Calculated properties

KInMoWO8 [P3m1] by LDA (remark: doubtful: it includes the strain energy of another functional's geometry) → mixing enthalpy with respect to P-3m1 KInMo2O8 and P-3m1 KInW2O8 0.217 meV/atom
Zr4CN2O [P2/m], at the lattice parameters of Ti4CN2O by r²SCAN → electron-phonon coupling constant λ 0.548, electronic MFP λe (T = 300 K) 9.316 nm